Computed values

melt-quenched amorphous Fe$_{70}$Co$_{16}$Nb$_{14}$ (at.%); DFT-r2SCAN (remark: a learned potential made the glass); density: 8.046 g/cc; mean coordination number (MCN): 12.705; avg. bond length: 2.639 angstrom; per-atom formation energy: 0.116 eV/atom
amorphous Si70Y30 oxynitride with 31% N; r2SCAN+rVV10 (remark: a learned potential made the glass); density: 3.55 g/cc
amorphous Zn65Ge23Ga12 oxide; r2SCAN+rVV10 (remark: a learned potential made the glass); density: 5.121 g/cc; Young's modulus (Y): 83.845 GPa; average number of nearest neighbors per cation: 4.238; avg. bond length: 1.925 angstrom; per-atom formation energy: -1.683 eV/atom
glassy Cu$_{58}$Si$_{28}$P$_{14}$ (at.%); DFT-r2SCAN (remark: a learned potential made the glass); density: 5.80 g/cc
glassy (Al$_{2}$O$_{3}$)$_{0.552}$(B$_{2}$O$_{3}$)$_{0.172}$(TiO$_{2}$)$_{0.276}$; r2SCAN+rVV10 (remark: a learned potential made the glass); density: 3.120 g/cc; Young's modulus (Y): 137.475 GPa; average number of nearest neighbors per cation: 4.539; avg. bond length: 1.781 angstrom; per-atom formation energy: -3.089 eV/atom
glassy (ZnO)$_{0.682}$(In$_{2}$O$_{3}$)$_{0.136}$(WO$_{3}$)$_{0.182}$; r2SCAN+rVV10 (remark: a learned potential made the glass); density: 6.398 g/cc; Young's modulus (Y): 86.923 GPa; average number of nearest neighbors per cation: 4.780; avg. bond length: 2.019 angstrom; per-atom formation energy: -1.801 eV/atom
glassy As$_{19}$Se$_{81}$ (at.%); r2SCAN+rVV10 (remark: a learned potential made the glass); density: 4.334 g/cc; Young's modulus (Y): 13.312 GPa; mean coordination number (MCN): 2.196; avg. bond length: 2.393 angstrom; per-atom formation energy: 0.031 eV/atom
amorphous Si58Ba26Zr16 oxide; r2SCAN+rVV10 (remark: a learned potential made the glass); density: 3.76 g/cc
glassy (Y$_{2}$O$_{3}$)$_{0.206}$(SiO$_{2}$)$_{0.361}$(MgO)$_{0.348}$(Al$_{2}$O$_{3}$)$_{0.084}$; a learned potential; density: 3.676 g/cc; number density: 78.699 atoms/nm³; coordination number averaged over all cations: 5.128
glassy Ga$_{20}$As$_{22}$Se$_{36}$S$_{22}$ (at.%); r2SCAN+rVV10 (remark: a learned potential made the glass); density: 4.12 g/cc
melt-quenched amorphous Co$_{86}$Nb$_{14}$ (at.%); DFT-r2SCAN (remark: a learned potential made the glass; some cells are partly ordered); density: 8.91 g/cc
amorphous Ge26Te67Se7; r2SCAN+rVV10 (remark: a learned potential made the glass); density: 5.360 g/cc; Young's modulus (Y): 19.749 GPa; mean coordination number (MCN): 2.607; avg. bond length: 2.659 angstrom; per-atom formation energy: 0.037 eV/atom
amorphous Zr63Al37 oxide; r2SCAN+rVV10 (remark: a learned potential made the glass); density: 4.760 g/cc; Young's modulus (Y): 128.607 GPa; average number of nearest neighbors per cation: 5.758; avg. bond length: 2.033 angstrom; per-atom formation energy: -3.508 eV/atom
glassy (Al$_{2}$O$_{3}$)$_{0.528}$(B$_{2}$O$_{3}$)$_{0.324}$(SiO$_{2}$)$_{0.148}$; r2SCAN+rVV10 (remark: a learned potential made the glass); density: 2.72 g/cc
glassy (ZnO)$_{0.745}$(SnO$_{2}$)$_{0.191}$(In$_{2}$O$_{3}$)$_{0.064}$; r2SCAN+rVV10 (remark: a learned potential made the glass); density: 6.07 g/cc
glassy (ZnO)$_{0.51}$(SiO$_{2}$)$_{0.3}$(WO$_{3}$)$_{0.19}$; r2SCAN+rVV10 (remark: a learned potential made the glass); density: 4.77 g/cc